DFT results

Ta2WSiC4 (P3m1), +1.6% biaxial strain in the (0001) plane
functional: OFR2
mean atomic volume: 13 A^3/atom

NaTlSSe (I2_12_12_1)
functional: BLYP
remark: doubtful: it relaxed to a cell whose proportions differ from the given one's by over 8%
mean atomic volume: 34 A^3/atom

TlGaCl6 (R-3)
functional: BLYP
calculated electronic band gap: 0.6 eV

RbYSSe (R3m)
functional: HSE06
calculated min. direct gap: 3.764 eV

Ir3Ge (I4/mcm)
functional: PBEsol
mean atomic volume: 14 A^3/atom

Sn7S2Se2Te3 (C2/m)
functional: HSE06
calculated electronic band gap: 0.0 eV

Cd5S4Te (P3m1), in the Hg5S4Te lattice
functional: r2SCAN
mean nearest-neighbour (NN) spacing: 2.592 Å
mean distance d_avg of the 4 nearest atoms from the Cd site: 2.628 Å

Sr2ScNbO6 (C2/m), [001], [010] shear strain component = +3.6%
functional: HSE06+BSE
binding energy E_b of the lowest-energy direct exciton: 0.621 eV
refractive index at 589 nm including excitonic effects: 2.284